Calculated properties

| crystal | space group | system | functional | remark | result |
|---|---|---|---|---|---|
| the reaction RuCp2* → Ru(cyclo[CCHCHCHCH])(Cp)* + H* on Ru(10-15) precovered with 8.9 O per nm² | - | 1.69 nm² cell | RPBE//rev-vdW-DF2 | the layer has a lower arrangement that the search missed; the layer rearranges into a higher form than its reference, and a lower one may exist; the search may have missed a lower arrangement of the layer; it binds differently on the clean surface | ΔEa,app (covered − clean), with gas-phase reference states 2.78 eV |
| freestanding (001)-oriented tetragonal HfO₂ (P42/nmc) thin film with a thickness of 6 cation layers | - | Miller indices referred to a 3.6 × 3.6 × 5.2 Å cell, under +3% biaxial strain, clean surfaces | r2SCAN+rVV10 | not checked against measurements; it may have no barrier to the lower form; only metastable | mean bond length in cation plane 1 from each surface, averaged over both sides 2.039 Å; mean bond length in cation plane 2 from each surface, averaged over both sides 2.103 Å; mean bond length in cation plane 3 from each surface, averaged over both sides 2.128 Å |
| SiO2 | P41212 | α-cristobalite structure, in shear on (010) along [100], other stresses relaxed | PBEsol | the same calculation in r2SCAN missed its lab check; in r2SCAN an instability sets in before the peak | ideal shear strength (first maximum of the true stress) 15.5 GPa |
| CCHCCH(O)CH₂CH₂CC on Ir(100) | - | - | rev-vdW-DF2 | this method missed its lab check | ΔEf (vs. CH₄(g), H₂O(g), H₂(g)) 7.01 eV |
| aqueous cleavage of the Si-O bond of Si(CH3)(OH)2-OH (a cluster model of a low-k organosilicate) by OH⁻ | - | 3 additional explicit water molecules, 1 M etchant, associative mechanism | LC-ωPBE-D3(BJ)/SMD//B3LYP-D4 | this method missed its lab check | G_rel of the reactant complex (RC) at 25 °C, with the infinitely separated reactants set to zero 8.5 kJ/mol; Gibbs energy of activation Δ‡G for TS1 measured from the isolated reactants (formation of the Si-O bond, 25 °C) 56.0 kJ/mol; Gibbs energy of the addition intermediate at 25 °C measured from the isolated reactants 44.4 kJ/mol; free energy of the second transition state (Si–O bond breaking) relative to the isolated reactants at 25 °C 57.7 kJ/mol; G(product complex) − G(separated reactants) at 25 °C 8.2 kJ/mol |
| short-circuited Ru(0001)/wurtzite AlN(0001)/Ru(0001) capacitor | - | 8 cation planes thick, hcp Ru strained to fit the film, abrupt single-domain model, with 2/3 N added for each outermost cation at its top interface, polarized away from the top interface | LDA on r2SCAN+rVV10 geometries | not checked against measurements; includes any change in the interface's reconstruction | ΔE vs. the stoichiometric interface (ref. N₂, 0 K, uncorrected) -0.12 eV per N added |
| beta-Ga₂O₃ | C2/m | complex formed by interstitial gallium and a substitutional calcium impurity at the gallium site, charge +1, spin 1/2, on the Ga site with 6 O at a mean 2.00 Å, about C1 symmetry, nucleus: Ga with 4 O at 1.86 to 1.93 Å and 1 Ga at 2.47 Å, part of the defect, 2.47 Å from the atom with the most spin | PBEsol on HSE06 geometries | this charge is never the stable one | ⁶⁹Ga quadrupolar coupling constant CQ 21.1 MHz; spin density integrated over the atom's Voronoi cell 0.144 electrons |
| gaseous SiH(OEt) | - | name: ethoxohydridosilicon | binary-encounter-Bethe (BEB) theory on G0W0 levels//ωB97X-D3(BJ) | not checked against measurements | total ionisation cross section σ_ion for 10 eV electrons 0.237 Å²; total ionisation cross section σ_ion for 12 eV electrons 0.768 Å²; total ionisation cross section σ_ion for 15 eV electrons 1.96 Å²; total ionisation cross section σ_ion for 20 eV electrons 4.53 Å²; total ionisation cross section σ_ion for 30 eV electrons 8.12 Å²; total ionisation cross section σ_ion for 50 eV electrons 10.9 Å² |
| reaction Cu(dmap)2* + H* → Cu(dmap)* + Hdmap* on Al/Cu-terminated η2-CuAl(001) (axes b < c < a) | - | Hdmap: 1-dimethylamino-2-propanol, dmap: 1-dimethylamino-2-propoxide | RPBE//rev-vdW-DF2 | this method puts whole depositions too far uphill | ΔE of reaction with adsorbates at infinite separation -0.07 eV |
| CH₃CH₂CH₂* → CH₃CH₂CH* + H* step on ZrSi₂(021) with Si termination and axes c < a < b | - | - | harmonic transition-state theory on RPBE//rev-vdW-DF2 | - | log10 of the forward rate coefficient in s⁻¹ at 200 °C 2.3; log10 of the forward rate coefficient in s⁻¹ at 300 °C 4.2; log10 of the forward rate coefficient in s⁻¹ at 400 °C 5.5; log10 of the reverse rate constant in s⁻¹ at 300 °C, per site at unit coverages 6.7 |
| adsorbate-free Ta(110) surface | - | ordered monolayer of the amine C6H7N (R-NH2 → RNH2*, R = phenyl), 5.21 molecules/nm², 2 per cell | rev-vdW-DF2 | not every molecule is bonded to the surface | mean number of adsorbate–substrate bonds 0.5 per molecule; N–Ta adsorption bond length (N of the molecule, Ta of the surface) 2.35 Å |
| heavily carbon-doped AlSb (F-43m, 1.1×10²¹ dopant atoms/cm³ on 6.25% of the antimony sites) | - | neutral dopants in a periodic supercell, lattice constants fixed at the undoped r2SCAN+rVV10 values, without SOC | r2SCAN | not checked against measurements | hole Fermi energy measured down from the top of the valence band 0.212 eV; depth of the Fermi level below the CBM 1.564 eV |
| H-terminated Ge(100)-(2×1) (one H per dimer atom) | - | ordered monolayer of the alkene C13H27N (Ge-H* + R-CH=CH2 → Ge-CH2CH2R*, R = 11-aminoundecyl), 3.13 molecules/nm², 1 per cell | rev-vdW-DF2 | this kind of calculation missed its lab check | monolayer thickness d between the uppermost atoms of the uncoated substrate and of the molecules, neglecting H 10.4 Å |
| acac* + CH₃CH₂OH* → Hacac* + CH₃CH₂O* on Cu(111) | - | Hacac: acetylacetone (enol), acac: acetylacetonate | harmonic transition-state theory on RPBE//rev-vdW-DF2 | - | log10 of the reverse rate constant in s⁻¹ at 300 °C, per site at unit coverages 9.1 |
| anatase TiO₂(001) covered with terminal (on-top) OH at 4.7 per nm² | - | band of the Ti-O stretch of OH bonded to Ti (mixed with the bend of OH bonded to Ti; torsion of OH bonded to Ti; the higher in wavenumber of 2 such; 4 modes per cell), 1.3 nm² supercell | rev-vdW-DF2 | the real surface's full reconstruction is left out | average length of the stretching bonds 1.779 Å |
| indium-doped, cation-deficient Zn₀.₆₇Mg₀.₃₃O, hexagonal BN-like polymorph with planarity enforced, 4.17% dopant and 2.08% compensating vacancies on cation sites | - | fully relaxed, single Zn₂₉Mg₁₆In₂O₄₈ SQS | HSE06 on r2SCAN+rVV10 geometries | not checked against measurements | valence-band maximum relative to that of the wurtzite phase, aligned at the anions -0.02 eV; LUMO level relative to the wurtzite phase's LUMO, aligned at the anions 0.11 eV |
| In-Ga-Zn oxide (amorphous, 2:3:1 metal atomic ratio) | - | In atom (bonded to 4 O; to 5 O without the defect; 2.19 Å from the defect) at an O vacancy (charge 0; the missing O was bonded to 2 In and 2 Ga; nearest metals Ga at 1.6 Å, In at 2.0 Å, In at 2.2 Å, Ga at 2.2 Å and Zn at 3.5 Å) | LAK on r2SCAN geometries | such values missed their lab check, which had only other elements; a learned potential made the glass | C_Q(¹¹⁵In) 312 MHz |
| hydrogen-occupied oxygen vacancy (one H) in amorphous SnO₂ | - | no. of sampled sites that can trap electrons: 12, Fermi level position: CBM | HSE06 | a learned potential made the glass; not checked against measurements | share of sites most stable in charge state +1 100 % |
| cyclo[C(CH2CH3)CH2CH2CHCH] adsorbed on Rh(100) | - | - | RPBE//rev-vdW-DF2 | the same calculation in rev-vdW-DF2 missed its lab check | formation energy ΔEf with respect to gaseous CH₄ and H₂ 7.07 eV |
| clean w-ZnO(101̄0) | - | etch step (*Cl)2(*O)2(*OH)Zn → the surface without it + ZnCl2(g) (ZnCl2 leaving; once the site has reacted with 2 HCl), 1.34 nm² supercell | r2SCAN+rVV10 | not checked against measurements | reaction energy for infinitely separated products 3.37 eV |
| amorphous In-Zn oxide (In:Zn = 1:1) | - | O atom (bonded to 2 In and 2 Zn at 1.97 to 2.20 Å), defect-free, quenched sample 7 | LAK on r2SCAN geometries | such values missed their lab check; a learned potential made the glass | oxygen-17 quadrupolar coupling C_Q -2.02 MHz |
| bare AlN(10-10) | - | ordered monolayer of the phosphonic acid C11H25O3P (R-PO(OH)2 → RPO3H* + H*, R = undecyl, H* on a surface anion), 2.59 molecules per nm², 2 per cell | rev-vdW-DF2 | protons moved, so the layer isn't quite the equation's product | tail gauche bond count 0 per cell; mean number of adsorbate–substrate bonds 2 per molecule; bond length ⟨r(O_mol–Al_surf)⟩ 1.75 Å |
| Hf on Si's site near the interface of monoclinic HfO2(001) on amorphous SiO2 | - | 2.6 Å deep in the a-SiO₂ layer measured from interface 2, bonded to 4 O | HISS | one site in one model; includes a wider rearrangement of the stack; involves a charge at which the stack's own anions bond to each other; its depth differs with its charge; the same calculation in HSE06 missed its lab check | Et − EV (+2/0, m-HfO₂) 1.99 eV |
| CaTiO₃/CaZrO₃ superlattice (perovskite structure, (110) orientation) | - | 1/1 cation-plane period, relaxed to zero stress, P21/c symmetry, pseudocubic axes a ≤ b, monodomain at 0 K with the strain fixed | r2SCAN+rVV10 with PBEsol's Born charges and ε∞ | this method missed its lab check; r2SCAN+rVV10 overestimates undoped CaTiO3's permittivity | static relative permittivity εr (lowest principal value) 26.3; middle eigenvalue of the static dielectric tensor 36.6; static dielectric constant εs (largest principal component) 39.3 |
| gas-phase abstraction by CH₃ from the ruthenium complex Ru(cymene)(tmm), yielding Ru(cyclo[C(CH(CH₂)(CH₃))CHCHC(CH₃)CHCH])(tmm) and CH₄ | - | cymene: p-cymene, tmm: trimethylenemethane | transition-state theory with Eckart tunneling on PBE0-D3(BJ)//ωB97X-D3(BJ) | not checked against measurements | common logarithm of the high-pressure limiting rate coefficient in cm³ molecule⁻¹ s⁻¹ at 100 °C -18.0; common logarithm of the high-pressure limiting rate coefficient in cm³ molecule⁻¹ s⁻¹ at 200 °C -17.2; common logarithm of the high-pressure limiting rate coefficient in cm³ molecule⁻¹ s⁻¹ at 300 °C -16.6; common logarithm of the high-pressure limiting rate coefficient in cm³ molecule⁻¹ s⁻¹ at 400 °C -16.1 |
| amorphous ternary oxide containing gallium and zinc in a mole ratio of 5 to 1 | - | O atom (bonded to 3 Ga at 1.86 to 1.95 Å), sample 3, generated by quenching, no defect introduced | LAK on r2SCAN geometries | such values missed their lab check; a learned potential made the glass | oxygen-17 quadrupolar coupling C_Q 5.62 MHz |
| reaction Mo(CH2CHCH2)Cp(CO)2(g) + 7 N2H4(g) → Mo(s) + CH3CHCH2(g) + 5 HCN(g) + 2 CO(g) + 9 NH3(g) | - | - | ωB97M-V with measured sublimation enthalpies | this method missed its lab check | enthalpy of reaction at 298 K -4.76 eV |
| (1̄11) surface of HfF₄ | - | reaction Hf(acac)2* + F* + Hacac(g) → Hf(acac)3* + HF(g) at a top Hf atom (originally bonded to 6 F), surface unit cell of 1.78 nm² | rev-vdW-DF2//r2SCAN+rVV10 | not checked against measurements; a state may be metastable | reaction energy of the ligand's uptake 0.69 eV |
| the aqueous cleavage of the Ti-N bond of Ti(OH)3-NHTi(OH)3 (a cluster model of the oxidised surface of a nitride of Ti) by NH3 | - | 3 further explicit waters, etchant at 1 mol/L, a path on which the metal first binds the new group | LC-ωPBE-D3(BJ)/SMD//B3LYP-D4 | this method missed its lab check; the change with temperature is unreliable; the metal has fewer neighbors than in many solids, so may react far more easily than its film; the metal may hold too few waters; ωB97M-V's barriers on metals are below measured ones; forms with a further bridge, which can be much lower, were left out | lg(k/s⁻¹) per bond from Eyring theory at 80 °C and c(etchant) = 1 mol/L 7.6 |
| Si(111) with one H on each top Si atom | - | etch step (*Si)SiHF2 + H(g) → *Si• + SiH2F2(g) (H• breaking the last Si-Si back bond), surface unit cell of 1.15 nm² | RPBE//r2SCAN+rVV10 | not checked against measurements | energy of the separated products relative to the separated reactants -1.38 eV; final-state energy before desorption, relative to the separated reactants -1.26 eV; ΔE_des of the gaseous product -0.12 eV |
| HfO₂ in the monoclinic P21/c phase, anion-codoped with N (3.12% of anion sites) and H (3.12% of anion sites) | - | Hf₃₂O₆₀N₂H₂ cell at its equilibrium lattice parameters | LDA | not checked against measurements | calculated VBM–CBM gap (counting any defect levels) 3.67 eV |
| In-Ga-Zn oxide (amorphous, 1:3:2 metal atomic ratio) | - | O atom (neighbours Ga at 1.86 Å (which has 4 O), Ga at 1.96 Å (5 O), Ga at 1.98 Å (4 O); 5.26 Å from the defect) at an O vacancy (charge +1; the missing O was bonded to 3 Ga; nearest metals Ga at 2.1 Å, Ga at 2.5 Å, Ga at 2.6 Å, Zn at 2.7 Å and Ga at 3.5 Å) | HSE06 on r2SCAN geometries | not checked against measurements; a learned potential made the glass; this form is never the stable one in HSE06 | ¹⁷O a_iso -85.0 MHz; oxygen-17 principal hyperfine parameter A of smallest magnitude -66.0 MHz; ¹⁷O hyperfine coupling Ayy (intermediate-magnitude principal value) -66.0 MHz; oxygen-17 principal hyperfine parameter A of largest magnitude -123 MHz |